DFT results

We ran DFT-PBEsol on WHf2TaO8 (#35) and found that its electronic DOS in a window of about ±0.4 eV centered on the Fermi energy is 0.523 states/eV per atom. When WTa2C3 (#12) (at 10 GPa) is calculated with DFT (r2SCAN), the electronic DOS in a window of about ±0.4 eV centered on the Fermi energy is 0.340 states/eV per atom.